Simulation summary

| Formula | System | Theory | Remark | Result |
|---|---|---|---|---|
| gaseous NiCl2(NH3) | name: amminedichloronickel | ωB97M-V//ωB97X-D3(BJ) | not checked against measurements; a ground state's spin is unsure; spin-contaminated | adiabatic IE 9.88 eV |
| gaseous Cp | name: cyclopentadienyl radical | r2SCAN-D4//ωB97X-D3(BJ) | - | adiabatic IE 8.20 eV |
| gaseous Al(iPr)Cl | name: chloro(isopropyl)aluminium | B2GP-PLYP-D3(BJ)//ωB97X-D3(BJ) | - | adiabatic IE 6.73 eV |
| gaseous IrO2Br2 | name: dibromodioxoiridium | B2GP-PLYP-D3(BJ)//ωB97X-D3(BJ) | not checked against measurements; spin-contaminated | adiabatic IE 8.78 eV; EA_v 3.05 eV; electron affinity (adiabatic) 4.72 eV |
| gaseous B(CF3)3 | name: tris(trifluoromethyl)borane | B2GP-PLYP-D3(BJ)//ωB97X-D3(BJ) | not checked against measurements; the ion is at best metastable | IP_ad (cation rearranges during geometry optimization) 10.30 eV |
| gaseous MoCp2Me | name: bis(cyclopentadienyl)(methyl)molybdenum | r2SCAN-D4//ωB97X-D3(BJ) | not checked against measurements; a ground state's spin is unsure | adiabatic IE 5.76 eV |
| gaseous SF5Br | name: bromopentafluorosulfur | PBE0-D3(BJ)//ωB97X-D3(BJ) | - | adiabatic IE 10.96 eV |
| gaseous CH2Ph | name: benzyl radical | PBE0-D3(BJ)//ωB97X-D3(BJ) | - | adiabatic IE 7.27 eV |
| gaseous NiCl | name: nickel monochloride | CCSD(T)//ωB97X-D3(BJ) | not checked against measurements | adiabatic IE 9.17 eV |
| gaseous ScCl2(NCMe) | name: (acetonitrile)dichloroscandium | ωB97M-V//ωB97X-D3(BJ) | not checked against measurements | adiabatic IE 6.02 eV |
| gaseous MoBr4 | name: molybdenum tetrabromide | ωB97M-V//ωB97X-D3(BJ) | not checked against measurements | adiabatic IE 8.63 eV; EA_v 2.35 eV; electron affinity (adiabatic) 3.06 eV; VDE of the anion 3.64 eV |
| gaseous BEtCl | name: chloro(ethyl)boron | r2SCAN-D4//ωB97X-D3(BJ) | - | adiabatic IE 6.69 eV |
| gaseous AsF2Cl | name: chlorodifluoroarsine | CCSD(T)//ωB97X-D3(BJ) | not checked against measurements | adiabatic IE 11.43 eV; electron affinity (adiabatic) 1.15 eV; VDE of the anion 3.49 eV |
| gaseous ZrBr3 | name: zirconium tribromide | B2GP-PLYP-D3(BJ)//ωB97X-D3(BJ) | not checked against measurements | adiabatic IE 7.59 eV; EA_v 1.26 eV |
| gaseous SnH2(OSiMe3) | name: dihydrido(trimethylsiloxo)tin | ωB97M-V//ωB97X-D3(BJ) | not checked against measurements | IP_ad (cation rearranges during geometry optimization) 6.36 eV |
| gaseous GaMe2(NEt2) | name: (diethylamido)dimethylgallium | r2SCAN-D4//ωB97X-D3(BJ) | not checked against measurements | adiabatic IE 7.04 eV |
| gaseous ZrCl(OEt) | name: chloro(ethoxo)zirconium | CCSD(T)//ωB97X-D3(BJ) | not checked against measurements; a ground state's spin is unsure | adiabatic IE 6.36 eV; EA_v 1.02 eV; electron affinity (adiabatic) 1.18 eV |
| gaseous Si(SiMe3)F2 | name: difluoro(trimethylsilyl)silicon | ωB97M-V//ωB97X-D3(BJ) | - | adiabatic IE 6.59 eV |
| gaseous MgFCl | name: chlorofluoromagnesium | B2GP-PLYP-D3(BJ)//ωB97X-D3(BJ) | not checked against measurements | adiabatic IE 11.46 eV; EA_v 0.41 eV; electron affinity (adiabatic) 0.90 eV; VDE of the anion 1.61 eV |
| gaseous Co(CO)2(NO)(CNMe) | name: dicarbonyl(methyl isocyanide)(nitrosyl)cobalt | PBE0-D3(BJ)//ωB97X-D3(BJ) | not checked against measurements | adiabatic IE 7.04 eV; electron affinity (adiabatic) 0.64 eV; VDE of the anion 1.35 eV |
| gaseous CF3CF2CH3 | name: 1,1,1,2,2-pentafluoropropane | ωB97M-V//ωB97X-D3(BJ) | - | adiabatic IE 11.40 eV |
| gaseous Mo(CO) | name: carbonylmolybdenum | B2GP-PLYP-D3(BJ)//ωB97X-D3(BJ) | this method's mean absolute error is over its lab check's limit | adiabatic IE 6.22 eV |
| gaseous CHBr2 | name: dibromomethyl radical | B2GP-PLYP-D3(BJ)//ωB97X-D3(BJ) | - | adiabatic IE 8.02 eV |
| gaseous SiFI2 | name: fluorodiiodosilyl radical | CCSD(T)//ωB97X-D3(BJ) | - | adiabatic IE 7.51 eV |